Calculated properties

[DFT-r2SCAN] ordered Hf0.5Zr0.5O2 (Pc), C_O, O site, CN = 1 Hf + 2 Zr, ⟨d⟩ = 2.11 Å, M = 0 μB (q = 0) and 1 μB (q = -1), metastable geometry for q = -1 (remark: one charge is never the lowest (negative U); a lower electronic state was found; one vibration describes it poorly; from an extrapolated curve; such barriers missed their lab check, and real ones can be far lower): ΔEb for electron capture, q = 0 (classical, from potential energy curves along the configuration coordinate) = 0.10 eV
[rev-vdW-DF2] a-SiO2 with 4.1 surface OH sites per nm², band of the Si-O stretch of OH bonded to Si (mixed with the bend of OH bonded to Si; motion of the slab's own bonds; the 2nd highest in wavenumber of 3 such; one mode per cell) at the reacting site after the step O-H* + SiMe3Cl → O-SiMe3* + HCl, in-plane cell area of 1.5 nm² (remark: one small patch, and a learned potential made the glass; the product may have lower forms): mean bond length ⟨r⟩ of the stretching bonds = 1.607 Å
[DFT-HSE06] zircon (ZrSiO4), Vac_Si, spin-polarized, total moment 0 μB at charge state -2 and 1 μB at charge state -3, not the lowest-energy structure but a metastable one at charge state -2 (remark: one charge is never the lowest (negative U); a lower electronic state was found; such values missed their lab check): relaxation energy in charge state -2, from the equilibrium geometry of charge state -3 = 2.34 eV, relaxation energy in charge state -3, from the equilibrium geometry of charge state -2 = 4.67 eV
[r2SCAN+rVV10] bare Mo(110), Si atom (in C2H6FSi; bonded to F and 2 C, and to 2 Mo of the surface) of reacted SiMe3F (split into C2H6FSi (on Mo) and CH3 (on Mo)), coverage 0.89 per nm² (remark: other products may be lower): d(Si–F) = 1.70 Å, d_min(Si–C) = 1.88 Å, longest Si–C bond = 1.91 Å, shortest Si(adsorbate)–Mo(surface) bond length = 2.62 Å, Si-Mo bond length to surface (max) = 2.72 Å, Δz above the uppermost heavy atom of the adsorbate-free surface = 2.3 Å
[DD-PBE0 on HSE06 geometries] 4H-silicon carbide, Ir_Si, 4H polytype, charge 0, spin 1/2, on the hexagonal site of Si, about Cs symmetry, nucleus: Ir with 4 C at 1.99 to 2.05 Å, part of the defect and with the most spin: local spin population from Voronoi analysis = 0.372 electrons
[RPBE//rev-vdW-DF2] Ni(CH2CHCH2)2* → Ni(CH2CHCH2)(CH2CHCH)* + H* on the Ni-terminated δ-Ni2Si(100) surface (b < a < c setting) with 13.4 Si/nm² preadsorbed, in-plane cell area 1.05 nm² (remark: the surface itself rearranges; it binds differently on the clean surface): change in apparent activation energy relative to the clean surface, both measured from the gas phase = 0.09 eV
[RPBE ΔSCF on r2SCAN+rVV10 geometries] bare W(110) slab, C atom (bonded to 3 H and Si; one of 5 alike) of intact adsorbed SiMe3(NHSiMe3), at a coverage of 0.88/nm² (remark: not checked against measurements; at best metastable, as a reacted form is lower; the hole is probably overscreened in this small cell; a charge-transfer final state, so the main line may lie higher): core-level C 1s binding-energy shift (relative to C bonded to 3 H and Si in gaseous SiMe3(NHSiMe3), after adding the adsorbate-free surface's work function) = 0.16 eV
[RPBE at r2SCAN's lattice] rhombohedral perovskite LAO, H_i-Hf_Al associate, charge +1, C1 symmetry, local vibrational mode: the 3rd highest of 4 (remark: its lab check passed, but had no case like this; may depend on the cell's size and k-points): harmonic wavenumber ν̃ = 843 cm^-1
[DFT-HSE06] diamond-cubic germanium (Fd-3m), N_Ge-As_Ge associate, most stable geometry for each charge state: change in defect formation energy at -1.5% volumetric strain under hydrostatic deformation, charge state 0 = -139 meV, change in defect formation energy at +1.5% volumetric strain under hydrostatic deformation, charge state 0 = 129 meV, formation energy relative to the unstrained crystal at -2% biaxial strain in the (001) plane, most stable orientation, defect charge 0 = -273 meV, formation energy relative to the unstrained crystal at +2% biaxial strain in the (001) plane, most stable orientation, defect charge 0 = 198 meV, strain-induced shift in formation energy for the lowest-energy defect orientation, uniaxial stress along [110], -1% strain, q = 0 = -134 meV, strain-induced shift in formation energy for the lowest-energy defect orientation, uniaxial stress along [110], +1% strain, q = 0 = -22 meV
[r2SCAN on HSE06 geometries] tetragonal STO (I4/mcm), Pd_Ti, charge -1, spin 1/2, about C1 symmetry, nucleus: Sr with 12 O at 2.56 to 2.90 Å, 3.39 Å from the atom with the most spin (remark: some of the distortion may be the host's own; the isotropic part lacks core polarization): isotropic hyperfine interaction constant A_iso for ⁸⁷Sr = 0.81 MHz, axial part (A∥ − A_iso)/2 of the ⁸⁷Sr hyperfine interaction = -0.03 MHz
[DFT-HSE06] bixbyite indium(III) oxide (Ia-3), Ir_In, charge +2, spin 1, on the In site with 6 O at a mean 2.18 Å, about Ci symmetry, nucleus: In with 6 O at 2.10 to 2.37 Å, 3.37 Å from the atom with the most spin, mean of 2 alike: ¹¹⁵In nuclear quadrupole coupling constant = -171 MHz, quadrupolar asymmetry parameter ηQ = 0.65, local spin population from Voronoi analysis = 0.009 electrons, s-projected spin magnetization within the atom's PAW sphere = 0.003 electrons, p-orbital spin population in the atom's PAW sphere = 0.005 electrons, integrated d spin density inside the atomic PAW sphere = 0.003 electrons
[r2SCAN+rVV10//rev-vdW-DF2] an adlayer of acac on Al-terminated NiAl(100), 1.49 nm² cell, acac: acetylacetonate (remark: not checked against measurements; a forced packing, past saturation): E_f/adsorbate (mean) at 4.0 per nm², gas references CH4, H2O and H2 = 3.23 eV
[transition-state theory with Eckart tunneling on PBE0-D3(BJ)//ωB97X-D3(BJ)] the gas-phase protolysis Sn(N(CH3)2)4 + N2H4 → Sn(N(CH3)2)3(NH2NH) + HN(CH3)2 (remark: the same calculation in ωB97M-V missed its lab check on rates): log10(k∞/cm³ molecule⁻¹ s⁻¹) at 100 °C = -18.1, log10(k∞/cm³ molecule⁻¹ s⁻¹) at 200 °C = -17.4, log10(k∞/cm³ molecule⁻¹ s⁻¹) at 300 °C = -16.8, log10(k∞/cm³ molecule⁻¹ s⁻¹) at 400 °C = -16.4
[DFT-HSE06] PbZrO3 (Pbam), interstitial Pt (remark: this charge state isn't settled): nearest-neighbor Pt-O distance (charge state +5) = 2.04 Å, nearest-neighbor Pt-O distance (charge state +4) = 2.04 Å, nearest-neighbor Pt-O distance (charge state +3) = 2.03 Å, nearest-neighbor Pt-O distance (charge state +2) = 2.04 Å, nearest-neighbor Pt-O distance (charge state 0) = 2.04 Å, nearest-neighbor Pt-O distance (charge state -2) = 2.39 Å
[PBEsol + Landauer transport] W substituted on the Sc site at the Al3Sc (L1₂) Σ11 (113)[1-10] symmetric tilt boundary, 0.9 solute atoms/nm² (remark: the same calculation in r2SCAN missed its lab check on pure metals' clean boundaries; may not be converged): added area-specific resistance vs. the undoped boundary = 0.030 fΩ m², RA product = 1.74 fΩ m², ⟨R⟩, average electron reflection probability = 50.1 %, G/A (Landauer) = 0.2871 ×10¹⁵ S/m²
[DFT-r2SCAN] wurtzite GaN with Be on 4.17% of the cation sites and Ge on 4.17% of the cation sites, stress-free, one quasi-random Ga44Be2Ge2N48 cell (remark: the same calculation in HSE06 missed its lab check): calculated band gap Eg (counting any defect levels) = 2.34 eV
[harmonic transition-state theory on r2SCAN+rVV10//rev-vdW-DF2] the reaction Rh(acac)(cod)* → Rh(cyclo[CCH2CH2CHCHCH2CH2CH])(acac)* + H* on Rh(211) precovered with 7.9 NH per nm², 1.78 nm² cell, acac: acetylacetonate, cod: 1,5-cyclooctadiene (remark: the same calculation in rev-vdW-DF2 missed its lab check on clean surfaces' barriers; the surface itself rearranges; the layer rearranges into a higher form than its reference, and a lower one may exist; any barrier to entering the layer is left out; the slab's lower magnetic state isn't used; may be too fast, as any rise to the separated fragments isn't counted): log10 of the reactive uptake coefficient at 300 °C, excluding site blocking by the layer = -0.3
[DFT-r2SCAN] an O vacancy holding one H in amorphous In-Ga-Sn oxide (In:Ga:Sn = 4:1:1), mean over sites (remark: a learned potential made the glass; not checked against measurements): ΔEr per H, empty vacancy (charge 0) + H2(g) → filled vacancy (charge +1), Fermi level at the conduction-band minimum, negative = exothermic = -0.71 eV, ΔEr per H, empty vacancy (charge +2) + H2(g) → filled vacancy (charge +1), Fermi level at the conduction-band minimum, negative = exothermic = -0.05 eV
[LAK on r2SCAN geometries] In-Zn-O in the amorphous phase (In:Zn at. ratio 1:2), Zn atom (bonded to 4 O; 2.91 Å from the defect) at an O vacancy holding one H (charge +1; as H on metal; the missing O was bonded to 2 In and 2 Zn; nearest metals Zn at 1.9 Å, In at 2.3 Å, Zn at 2.6 Å, In at 2.7 Å and Zn at 3.1 Å) (remark: such values missed their lab check; a learned potential made the glass; the sign means little, as η is near 1): ⁶⁷Zn quadrupole coupling constant (C_Q) = -16.3 MHz
[harmonic transition-state theory on RPBE//rev-vdW-DF2] HCOOH* → HCOO* + H* on Ru(10-15) with 1.2 2,4-dimethylpentadienyl ligands per nm² preadsorbed, 1.69 nm² cell, dmpd: 2,4-dimethylpentadienyl (remark: any barrier to entering the layer is left out): log10 of the reactive uptake coefficient at 300 °C, excluding site blocking by the layer = -0.7
[G0W0@ωB97X-D3(BJ)//ωB97X-D3(BJ)] gaseous SbMe2(OiPr), name: isopropoxodimethylantimony (remark: not checked against measurements): vertical ionization energy from occupied level 14 (counted from the HOMO, degenerate levels as one) = 22.1 eV, vertical ionization energy from occupied level 15 (counted from the HOMO, degenerate levels as one) = 22.7 eV, vertical ionization energy from occupied level 16 (counted from the HOMO, degenerate levels as one) = 24.3 eV, vertical ionization energy from occupied level 17 (counted from the HOMO, degenerate levels as one) = 29.9 eV
[r2SCAN+rVV10] m-WO3(001) surface without adsorbates, band of the symmetric Mo-O stretch of O bonded to Mo and W (one mode per cell) at the reacting site after the step MoO2Cl2 → MoO2Cl* + Cl*, in-plane cell area of 1.1 nm² (remark: such values missed their lab check in r2SCAN+rVV10; the product may have lower forms): band position (harmonic approximation) = 940 cm^-1
[DFT-r2SCAN] Ag (Fm-3m), Os migration by the vacancy mechanism, on Ag's site, paired with a vacancy of Ag: QTAIM (Bader) net atomic charge of Os at the saddle point = -0.06 e, μ(Os) at the transition state = 1.95 Bohr magnetons, relaxation volume at the saddle point = -4.9 Å3, minimum Os-Ag distance at the transition state = 2.68 Å
[r2SCAN-D4//ωB97X-D3(BJ)] gaseous Ru(OH)Cl3: triplet energy relative to the singlet state = 16.1 kJ/mol
[ωB97M-V/C-PCM//B3LYP-D4] the aqueous cleavage of the Ta-O bond of TaO(OH)2-OTaO(OH)2 (a cluster model of Ta2O5) by HF2⁻, 3 further explicit waters, etchant at 1 mol/L, a path on which the metal first binds the new group (remark: this method missed its lab check; includes the metal's uptake of water; the metal may hold too few waters; forms with a further bridge, which can be much lower, were left out): Gibbs free energy of the reactant complex relative to the separated reactants at 25 °C = -117.4 kJ/mol, ΔG‡(TS1) vs. separated reactants (Ta–F formation + H transfer, 25 °C) = -96.4 kJ/mol, ΔG of TS2 vs. separated reactants (H transfer, 25 °C) = -155.1 kJ/mol, Gibbs free energy of the second intermediate (bond intact, new non-water ligand on the metal) relative to the separated reactants at 25 °C = -171.2 kJ/mol, G(TS3, Ta-F forming) − G(separated reactants) at 25 °C = -145.1 kJ/mol
[rev-vdW-DF2] an adlayer of CN on Al/Ru-terminated RuAl(110), 1.01 nm² cell (remark: not checked against measurements; lies above a mixture of thinner and denser layers in rev-vdW-DF2): E_f/adsorbate (mean) at 8.9 per nm², gas references CH4, NH3 and H2 = 2.23 eV
[PBEsol on r2SCAN geometries] divanadium nitride (P-31m), Sb dissolved, chemical potentials bounded by the elemental phases or spontaneous vacancy formation, competing compounds not considered (remark: the same calculation in r2SCAN missed its lab check; this route is in doubt): equilibrium Ea for V-vacancy-assisted diffusion from the ground-state site, V-rich = 5.14 eV, activation energy for V-vacancy-mediated diffusion at equilibrium under N-rich conditions, referenced to the most stable site = 3.45 eV
[optB88-vdW//rev-vdW-DF2] TiF2 on the Al-terminated (110) surface of Al3Ti precovered with 10.7 C/nm², in-plane cell area 1.4 nm² (remark: the same calculation in rev-vdW-DF2 missed its lab check on clean surfaces; the surface itself rearranges; the layer rearranges into a lower form than its reference; an adsorbed state may be short-lived; the layer has a lower arrangement that the search missed; may include a further rebuilding of the surface): formation energy, ΔE_form, using solid Ti, HF gas and H2 gas as references = -6.26 eV, adsorption energy penalty vs. the clean surface (positive = weaker binding) = -2.30 eV
[rev-vdW-DF2] a 3-atom W cluster on hydroxylated α-Al2O3(0001), with 15.3 bridging OH per nm², lowest form found, unreacted with the surface (remark: the same calculation in r2SCAN+rVV10 missed its lab check; the intact adatom is only metastable; rests on an intact structure that is metastable against reacting with the surface): energy gain per atom on clustering of isolated adatoms (positive if clustering is favourable) = 3.05 eV
[LC-ωPBE-D3(BJ)/SMD//B3LYP-D4] the aqueous cleavage of the Ge-O bond of GeH(SiH3)2-OH (a cluster model of SiGe) by H3PO4, 3 further explicit waters, etchant at 1 mol/L, associative path (remark: this method missed its lab check; no saddle was found, so a constrained structure stands in for it): ΔG_TS2 relative to the free reactants (Ge-O breaking, T = 25 °C) = 8.8 kJ/mol
[rev-vdW-DF2] the reaction SiH2I2* → SiH2I* + I* on Si-terminated TaSi2(10-12) precovered with 11.8 Si per nm², 1.53 nm² cell: length of the breaking Si-I bond in the transition state = 2.63 Å, absolute value of the transition-state imaginary frequency, frozen slab = 41 cm^-1, net atomic Bader charges summed over the adsorbate in the transition state = -0.23 e, ΔZPE‡ (forward) = -0.02 eV
[PBEsol (partly with r2SCAN force constants) + T-matrix] w-aluminum nitride, Pd_Al, net charge -3 e (remark: not checked against measurements; the defect's scattering is probably a little low; a charged defect's resonance can depend on the cell's size; from a small supercell, whose images affect the defect strongly; rough, as an atom is too loosely held to be harmonic): lowest phonon scattering resonance frequency (sharp or broad) from phase-shift analysis = 0.95 THz